Simulation summary

amorphous In-Ga-Zn-O (In:Ga:Zn = 2:2:1), O atom (bonded to 2 In and 2 Ga; to 1 In and 2 Ga without the defect; 3.30 Å from the defect) at interstitial H (charge -1; as H on metal; nearest metals In at 1.7 Å, Ga at 2.5 Å, Ga at 2.6 Å, Ga at 3.3 Å and Ga at 3.3 Å) / DFT-r2SCAN (remark: such values missed their lab check; a learned potential made the glass; the structure isn't a minimum in HSE06; usually not the lowest form at this charge) / C_Q(¹⁷O): -2.77 MHz / η (EFG): 0.29
amorphous SiO2 with 4.1 OH per nm², tetrakis(dimethylamido)molybdenum adsorbed on a full inhibitor layer of (dimethylamino)trimethylsilane (bound by SiMe3(NMe2) + H* → SiC3H9* + C2H7N; 2.8 per nm²), 1.45 nm² cell / rev-vdW-DF2//r2SCAN+rVV10 (remark: not checked against measurements; one patch of a glass that a learned potential made; the slab has a lower form) / adsorption energy for molecular (undissociated) adsorption, negative if favourable: -0.42 eV
beta1-NiZn / RPBE (remark: not checked against measurements) / EPC constant λ: 0.130 / transport electron-phonon coupling constant λtr along a: 0.143 / transport electron-phonon coupling constant λtr along c: 0.148 / logarithmically averaged phonon energy ħω_log: 15.3 meV
the aqueous conversion of [CoF4(H2O)2]²⁻ (octahedral, quartet) to [CoF4]²⁻ (tetrahedral, quartet), balanced by liquid water / ωB97M-V/SMD//B3LYP-D4 with 12 explicit outer waters and a learned potential's vibrations (remark: not checked against measurements; unsure by about 10 kJ/mol) / standard ΔG at 25 °C: 18.0 kJ/mol
Co (space group Fm-3m), free-standing 0.56 nm diameter [111] nanowire, 14 atoms per repeat / RPBE on rescaled PBEsol geometries (remark: a lower magnetic state may have been missed) / DOS at EF: 1.41 states/(eV atom)
cleavage of the Si–O bond by aqueous F⁻ in the Si(OH)F2-OSiH3 cluster model of SiO2, 2 additional explicit H₂O, etchant at 1 mol L⁻¹, associative reaction path / r2SCAN-D4/SMD//B3LYP-D4 (remark: this method missed its lab check) / Δ‡G at 25 °C (greatest increase from the reactants or any preceding local minimum): 61.6 kJ/mol / log10(k_Eyring/s⁻¹) per bond at 25 °C with 1 mol/L etchant: 2.0
cubic TaN(100), bare before modification, with each of 5.2 N per nm² replaced by 3 Cl, 0.77 nm² slab cell / r2SCAN+rVV10 (remark: a rebuilt layer, which a real surface needn't reach; from a provisional projection; r2SCAN+rVV10's magnetism here may be an artefact; the slab may be too thin; the starting surface has a lower form) / average ICOHP(Cl–Ta) (added Cl bound to 2 Ta, one or more of which sit over 0.6 Å above it): -3.53 eV / Cl–Ta bond order ⟨ICOBI⟩ for added Cl with 2-fold Ta coordination and at least one bonded Ta more than 0.6 Å above it: 0.47
Hf0.5Zr0.5O2:Ce (Pca2₁, Ce on 12.5% of cation sites), (001) film, 0% biaxial strain, one Hf14Zr14Ce4O64 SQS / r2SCAN+rVV10 / mean Bader net atomic charge on cerium: 2.41 e / mean Bader net atomic charge on hafnium: 2.73 e / mean Bader net atomic charge on zirconium: 2.69 e / mean Bader net atomic charge on oxygen: -1.34 e
Al(CH3)Cl2 adsorbed on Al/Sc-terminated Al3Sc(111) / rev-vdW-DF2 / longest intra-adsorbate Al-Cl bond length: 2.42 Å
tetragonal (P42/nmc) ZrO2 with Ga on 12.5% of the cation sites and Nb on 12.5% of the cation sites, stress-free, one quasi-random Zr24Ga4Nb4O64 cell / DFT-HSE06 (remark: not checked against measurements; the tetragonal cell is distorted, and is tetragonal only on average) / pseudocubic lattice parameter, shortest axis: 5.027 Å / intermediate pseudocubic lattice parameter: 5.038 Å / pseudocubic long-axis length: 5.311 Å
InGaZnO4 in the amorphous state, Ga atom (bonded to 5 O; 2.67 Å from the defect) at interstitial H (charge -1; as a hydroxyl; nearest metals Zn at 2.3 Å, Ga at 2.3 Å, In at 2.6 Å, Ga at 2.7 Å and Ga at 3.2 Å) / DFT-r2SCAN (remark: not checked against measurements; a learned potential made the glass; it may ionize in a larger cell; metals trap two of the electrons, and in HSE06 such forms are almost never as stable as charge +1; includes a lasting rearrangement of the glass; without the cell's charged background, about 0.2 eV higher per unit of positive charge; with the core hole its sign may differ) / initial-state Ga 1s binding energy relative to the average for gallium in the defect-free film: -0.06 eV / initial-state Ga 1s core-level shift (CLS) from the same atom's binding energy in the pristine structure: 0.03 eV
an O vacancy with added S near the interface of amorphous SiO2 on amorphous InGaZnO4 (model 2), 0.5 Å into the amorphous InGaZnO4 from interface 1 / DFT-HSE06 (remark: one site in one model; shallow levels aren't counted; includes a wider rearrangement of the stack) / stable charge state at the a-InGaZnO4 VBM: 3 e / equilibrium defect charge in the n-type limit, EF = EC of amorphous InGaZnO4: 0.00 e